Computed values

Task: estimate the PW6B95-D3(BJ)//ωB97X-D3(BJ) result for an intermediate of the gas-phase ligand exchange Cu(Me-amd) + Zn(C2H5)2 → Cu(C2H5) + Zn(Me-amd)(C2H5) (singlet, with both the old and the new bonds; Me-amd: N,N'-dimethylacetamidinate) (remark: not checked against measurements).
Answer: enthalpy relative to the separated reactants at 298 K -185.3 kJ mol⁻¹

Q: What does ωB97M-V//ωB97X-D3(BJ) give for gaseous MoCp2F2 (name: bis(cyclopentadienyl)difluoromolybdenum)?
A: The triplet energy relative to the singlet (without ZPE) is 0.49 eV.

Task: estimate the r2SCAN+rVV10 result for antipolar orthorhombic (Pbca) Hf0.5Zr0.5O2 doped with 3.12 cat.% Ca, charge-compensated by oxygen vacancies on 1.56% of the O sites (εxx = εyy = +3% referred to the polar phase's (111) plane, this phase's own lowest-energy orientation, one SQS realization, Zr16Hf15CaO63) (remark: not checked against measurements).
Answer: shortest lattice parameter of the pseudocubic cell 5.102 Å, second-longest pseudocubic lattice parameter 5.140 Å and max(apc, bpc, cpc) 5.316 Å

Task: estimate the ωB97X-D3(BJ) result for gaseous InMe(iPr) (name: isopropyl(methyl)indium).
Answer: zero-point vibrational energy 3.469 eV

Task: estimate the LDA result for the Ruddlesden–Popper (RP) compound Ba4Sn3O10 (unstressed I4/mmm phase, ideal Ruddlesden-Popper setting with a ≤ b) (remark: the same calculation in r2SCAN+rVV10 missed its lab check).
Answer: soft TO mode frequency for E ∥ a 127 1/cm, b-axis soft-mode frequency 127 1/cm, soft-mode frequency ωs in the c direction 142 1/cm, soft-mode fraction of the ionic dielectric constant along a 0.19, soft-mode share of the b-axis lattice permittivity 0.19 and fractional soft-mode contribution to ε_ion along c 0.42

Task: estimate the r2SCAN-D4//ωB97X-D3(BJ) result for ion-pair production in the gas phase (e + CoF(CO)2 → CO⁺ + CoF(CO)⁻ + e) (remark: not checked against measurements).
Answer: thermochemical threshold Eth(0 K) 13.26 eV

Task: estimate the r2SCAN ΔSCF on r2SCAN+rVV10 geometries result for a C atom (bonded to 3 H and Al) of intact adsorbed AlMeCl2 on NH2/NH-terminated β-Si3N4(0001) with 6.0 NH2 nm⁻² and 6.0 NH nm⁻² (at a coverage of 0.67/nm²) (remark: not checked against measurements).
Answer: core-level C 1s binding-energy shift (relative to C bonded to 3 H and Al in gaseous AlMeCl2) -2.96 eV, initial-state part of the C 1s shift (relative to C bonded to 3 H and Al in gaseous AlMeCl2) -2.02 eV and final-state (screening) part of the C 1s shift (relative to C bonded to 3 H and Al in gaseous AlMeCl2) -0.94 eV

Q: What does r2SCAN+rVV10//rev-vdW-DF2 give for the reaction C6H6* → cyclo[CCHCHCHCHCH]* + H* on Ni(111) (remark: not checked against measurements)?
A: The reaction energy for separately adsorbed reactants and products is 0.71 eV.

Q: What does HSE06 on r2SCAN geometries give for a Ga atom (bonded to 4 O; 3.18 Å from the defect) at an O vacancy (charge 0; the missing O was bonded to 1 Ga and 2 Zn; nearest metals Ga at 1.5 Å, Zn at 1.5 Å, Zn at 2.2 Å, Ga at 3.2 Å and Ga at 3.6 Å) in InGaZnO4 with an amorphous structure (remark: such values missed their lab check; a learned potential made the glass)?
A: The ⁷¹Ga quadrupole coupling constant (C_Q) is -27.6 MHz.

Task: estimate the transition-state theory on ωB97M-V//r2SCAN+rVV10 result for bis(ethylcyclopentadienyl)ruthenium adsorbed on a full inhibitor layer of (dimethylamino)trimethylsilane (bound by SiMe3(NMe2) + H* → SiC3H9* + C2H7N; 0.7 per nm²) on methylated amorphous SiO2 (a model of SiOCH), with 2.8 Si-CH3 and 1.4 OH per nm² (1.45 nm² cell) (remark: not checked against measurements; one patch of a glass that a learned potential made; the slab may have a lower form; with estimated vibrations).
Answer: kB T² d ln k_des/dT for molecular desorption at 250 °C 0.71 eV, base-10 logarithm of the rate constant for desorption of the intact molecule in s⁻¹ at 150 °C 9.7, base-10 logarithm of the rate constant for desorption of the intact molecule in s⁻¹ at 250 °C 11.4 and base-10 logarithm of the rate constant for desorption of the intact molecule in s⁻¹ at 350 °C 12.5

Q: What does HSE06 give for a Ge atom (bonded to 1 H at 1.50 Å, 1 O at 1.80 Å and 2 Ge at 2.47 to 2.49 Å; 0.3 Å into the Ge from the interface) in a stack of Al2O3/Ge(001) (remark: one small model of the interface)?
A: The IAO partial charge on Ge in the ground state is 0.64 e.

Q: What does ωB97M-V/SMD//B3LYP-D4 give for the aqueous reaction SiH(NH2)3 + H2O2 → Si(OH)(NH2)3 + H2O (undissociated molecules at 1 mol/L in pure water, no explicit solvent) (remark: checked against only a few measurements)?
A: The change in Gibbs energy on reaction at 25 °C is -446.6 kJ mol⁻¹ and the electronic energy change of the reaction is -465.5 kJ mol⁻¹.

Q: What does rev-vdW-DF2 give for an ordered monolayer of the amine C18H39N (R-NH2 → RNH2*, R = octadecyl) on unmodified copper (100) (areal density 5.26 nm⁻², 2-molecule supercell) (remark: this kind of calculation missed its lab check; such tilts were far too large; not every molecule is bonded to the surface)?
A: The avg. tail tilt vs. surface normal is 23.5 °.

Q: What does scalar-relativistic MP2 give for a free pair of neutral germanium and lutetium atoms (most stable electronic state found, E = 0 for the dissociated atoms) (remark: not checked against measurements)?
A: The interaction energy ΔE_int at 1.6 Å is 11.16 eV, the interaction energy ΔE_int at 1.8 Å is 3.746 eV, the interaction energy ΔE_int at 2 Å is 0.520 eV, the interaction energy ΔE_int at 2.2 Å is -1.054 eV and the interaction energy ΔE_int at 2.4 Å is -2.161 eV.

Q: What does B3LYP-D4/C-PCM give for the aqueous cleavage of the Si-Si bond of SiH3-SiH3 (a cluster model of silicon) by OH⁻ with N(CH3)4⁺ (microsolvated by 3 additional H2O, c(preassociated etchant) = 1 mol/L, associative path) (remark: this method missed its lab check)?
A: The Gibbs energy change at 25 °C on going from the structure at the foot of the ωB97M-V barrier to the one at its top is 57.0 kJ mol⁻¹.

Task: estimate the r2SCAN+rVV10 result for MoCl5 adsorbed on a full inhibitor layer of aniline (bound by aniline + OH* → C6H6N* + H2O; 4.2 per nm²) on Cu2O(100) with 5.6 bridging OH/nm² (model of native copper oxide) (1.43 nm² of surface per supercell) (remark: the adsorbed precursor is ionized, so this holds only at about one per cell).
Answer: shortest Cl–H distance between the molecule and an inhibitor (Cl in the molecule, H in the inhibitor) 2.72 Å, z-position of the precursor Mo relative to the top heavy atom of the undisturbed layer 2.3 Å and Q_Bader(adsorbate) -0.52 e

Task: estimate the PBE0-D3(BJ)/SMD//B3LYP-D4 with no outer waters result for the aqueous conversion of [RuO2F3(H2O)]⁻ (distorted octahedral, triplet) to [RuO2F3]⁻ (trigonal bipyramidal, singlet) (reaction balanced with liquid water) (remark: not checked against measurements).
Answer: standard Gibbs free energy change at 25 °C 11.1 kJ mol⁻¹

Task: estimate the PBEsol ΔSCF on r2SCAN+rVV10 geometries result for a surface Ru atom (bonded to 2 H and 9 Ru, and to Si of the adsorbate; 1.1 Å below the adsorbate-free surface's top heavy atom) beside reacted SiH3(NiPr2) (split into C6H14NSi (on O and Ru) and 3 × H (on Ru)) on (2×2)-O/Ru(0001) (0.25 ML, hcp hollow) (at a coverage of 0.99/nm²) (remark: its lab check passed, but had no case like this; other products may be lower).
Answer: EB(Ru 3d5/2) (EF = 0, calibrated to one experimental line) 279.69 eV and Ru 3d5/2 binding energy shift relative to the substrate peak -0.30 eV

Task: estimate the LDA result for rutile TiO2 with 1 Ti replaced by Ge in a supercell of 8 formula units (pseudomorphic (110) layer on SnO2, SG P1, ideal rutile axes a ≤ b) (remark: not checked against measurements; for one orientation of the dopants; undoped rutile TiO2 comes out much too soft; includes local shifts around the defects).
Answer: average polar shift of Ti in the a direction 0.031 Å, average Ti polar off-centering along b 0.043 Å and mean Ti polar displacement ⟨uc⟩ 0.158 Å

Task: estimate the ωB97M-V//ωB97X-D3(BJ) result for the gas-phase dissociation InMe2(iPr)⁺ → InMe(iPr) + CH3⁺ (remark: not checked against measurements).
Answer: 0 K dissociation energy 5.19 eV

Task: estimate the ωB97M-V//ωB97X-D3(BJ) result for the gas-phase ion-pair formation e⁻ + HfCl4(thf) → HfCl3(thf)⁺ + Cl⁻ + e⁻ (thf: tetrahydrofuran) (remark: not checked against measurements).
Answer: thermochemical threshold Eth(0 K) 6.94 eV

Task: estimate the r2SCAN+rVV10 result for one ruthenium atom on an unsupported 1T-HfSe2 monolayer with two selenium vacancies, one on each side, at the closest possible distance (TS for passing through the sheet).
Answer: deformation energy, E_def, of the 2D sheet 1.25 eV

Q: What does r2SCAN give for one boron atom captured by a single vacancy in iridium [Fm-3m] (B coordinated by 5 Ir)?
A: The partial charge on boron from Bader analysis is 0.46 e and the boron atomic volume V from Bader partitioning is 6.8 Å3.

Task: estimate the ωB97M-V//ωB97X-D3(BJ) result for gaseous SnH3(NiPr2) (name: (diisopropylamido)trihydridotin) (remark: not checked against measurements; the ion is at best metastable).
Answer: electron affinity E(optimized neutral) − E(optimized anion) -0.29 eV and anion vertical electron detachment energy (VEDE) 1.24 eV

Task: estimate the r2SCAN result for tin substituting for indium together with added hydrogen near the amorphous HfO2/amorphous In2O3 interface (at a depth of 3.0 Å in amorphous In2O3 from interface 1) (remark: one site in one model; not checked against measurements).
Answer: H binding energy relative to interstitial H 4.9 Å into a-In2O3, positive if bound, EF at midgap of a-In2O3 -0.23 eV and Eb(H) referenced to H interstitial 4.9 Å inside a-In2O3, bound > 0, EF = EC of a-In2O3 -0.23 eV

Q: What does transition-state theory on rev-vdW-DF2//r2SCAN+rVV10 give for the reaction O-[C5H13O2Si]* + Ru(EtCp)2 → O-Ru(EtCp)* + [C5H13O2Si]EtCp* (Ru(EtCp)2 = bis(ethylcyclopentadienyl)ruthenium) at a full inhibitor layer of trimethoxy(propyl)silane (bound by Si(nPr)(OMe)3 + H* → SiC5H13O2* + CH4O; 2.3 per nm²), less one molecule per cell, on hydroxylated m-ZrO2(-111) with 4.5 × 10¹⁴ bridging OH/cm² (surface cell area 1.33 nm², p = 10 Pa) (remark: not checked against measurements; with estimated vibrations)?
A: The log10 of the rate constant from the adsorbed state in s⁻¹ at 250 °C is -23.7.

Q: What does ωB97X-D3(BJ) give for gaseous RhCp(CO)(OH2)⁺ (doublet, cation of: aqua(carbonyl)(cyclopentadienyl)rhodium)?
A: The center-to-ligand d_min(Rh–C) is 1.942 Å, the maximum centre-to-ligand Rh–C distance is 2.248 Å, the Rh–O interatomic distance (central atom to ligand) is 2.154 Å, the ∠C–Rh–Cp is 128 °, the θ(C–Rh–O) is 97 ° and the Cp–Rh–O bond angle is 135 °.

Task: estimate the LAK on r2SCAN geometries result for a Ga atom (bonded to 5 O at 1.87 to 2.07 Å) in a-GaZnO (Ga:Zn = 2:1) (pristine, quenched model 1) (remark: such values missed their lab check; a learned potential made the glass).
Answer: ⁷¹Ga quadrupole coupling constant (C_Q) -9.4 MHz

Task: estimate the LAK on r2SCAN geometries result for Se-doped β-Ga2O3 (C2/m, 2.78% of O sites substituted, 1.6×10²¹ cm⁻³) (periodic array of neutral dopants, site beside 3 Ga (1 of them tetrahedral), at the undoped r2SCAN lattice, no spin-orbit coupling) (remark: not checked against measurements).
Answer: theoretical mean energy of the lowest impurity band in the gap (above the valence band edge) 0.32 eV, theoretical bottom of the lowest impurity band in the gap (above the valence band edge) 0.09 eV, theoretical top of the lowest impurity band in the gap (above the valence band edge) 0.60 eV, filling of the lowest impurity band in the gap 100 %, share on Se of the lowest impurity band in the gap 25 % and share on Se's neighbors of the lowest impurity band in the gap 9 %

Task: estimate the PBE0-D3(BJ) result for the gas-phase reaction Ta(NtBu)(NEt2)3 + H2O → Ta(NtBu)(NEt2)2(OH) + HNEt2.
Answer: imaginary frequency of the transition state (absolute value) 807 1/cm, breaking O-H bond length in the transition state 1.142 Å, breaking Ta-N bond length in the transition state 2.174 Å, forming N-H bond length in the transition state 1.366 Å and forming Ta-O bond length in the transition state 2.297 Å

Q: What does TASK on r2SCAN geometries give for the (110) antiphase boundary in zinc selenide [F-43m] (after in-plane rigid-body translation from the ideal structure, 3% compressive strain normal to the plane, including work against the constant stress, fault spacing 30 Å) (remark: not checked against measurements)?
A: The theoretical narrowing of the energy gap Eg is 1.572 eV, the valence-band offset relative to the perfect crystal (positive when the edge is higher) is 0.739 eV and the conduction band offset relative to the perfect crystal (positive upward) is -0.833 eV.

Task: estimate the r2SCAN-D4/SMD//B3LYP-D4 with 12 explicit outer waters result for the acid dissociation equilibrium [Co(NH3)3(H2O)3]³⁺ ⇌ [Co(NH3)3(OH)(H2O)2]²⁺ + H⁺ in water (remark: the same calculation in ωB97M-V/SMD missed its lab check; the method's mean absolute error on like measurements is 2.6 log units; a species may have a lower form).
Answer: dissociation constant (pKa, 25 °C) 1.9